When rhombohedral Ca3SiO5 [R3m] (+1% uniaxial strain along [0001]) is calculated with PET-MAD-S 1.6+D3(BJ) (machine-learned potential), the ΔE vs. the undeformed cell is 0.636 meV atom⁻¹ and the longitudinal stress in uniaxial tension (+) or compression (−) is 1.478 GPa.